Crystal & Space group & Case & Functional & Density of states within about 0.4 eV of the Fermi level [states/eV per atom] \\
\hline
Ca5Zn2Sb & Fmmm & neutral Ca vacancy (14-fold site), 32-atom cell & r2SCAN & 0.799 \\